Calculations on Ag$_2$Pd$_{15}$Y$_2$ (R$\bar{3}$m, No. 166) with r2SCAN meta-GGA yield an Y 4d orbital occupancy per atom of 1.7, an occupied Y 4d band center relative to the Fermi level of -2.63 eV, a Pd 4d orbital occupancy per atom of 9.3, an occupied Pd 4d band center relative to the Fermi level of -2.61 eV, an Ag 4d orbital occupancy per atom of 9.8 and an occupied Ag 4d band center relative to the Fermi level of -4.35 eV. With r2SCAN meta-GGA, we obtain for Mg$_2$YLa (P4/mmm, No. 123) an avg. Bader vol. (La) of 32.6 Å^3, an avg. Bader vol. (Y) of 24.8 Å^3 and an avg. Bader vol. (Mg) of 30.2 Å^3. Calculations on Mn$_2$LiK$_3$Cl$_9$ (P$\bar{3}$m1, No. 164) with r²SCAN+U yield a Mn 3d projected DOS at the Fermi level (states/eV per Mn atom) of 0.34 and a Cl 3p projected DOS at the Fermi level (states/eV per Cl atom) of 0.14. Calculations on IrNiSrAs$_2$ (I$\bar{4}$m2, No. 119) with r2SCAN meta-GGA yield an electric field gradient V$_{zz}$ at Sr of -1.71 ×10²¹ V/m², an asymmetry parameter η of the Sr EFG tensor of 0.00, an absolute value of the nuclear quadrupole coupling constant of strontium of 12.6 MHz, a max. NQR freq. (Sr) of 2.11 MHz, an electric field gradient V$_{zz}$ at Ni of -2.89 ×10²¹ V/m² and an asymmetry parameter η of the Ni EFG tensor of 0.00.